DFT results

When CoZn2Ga (Cmmm, orthorhombic) is calculated with r²SCAN, the magnetic moment is 0.15 μ_B/atom.
We ran r²SCAN+rVV10 on Na17CaMg18RhBi17 (Cm, monoclinic) (remark: the magnetic order is undecided) and found that its magnetic moment is 0.02 μ_B/atom.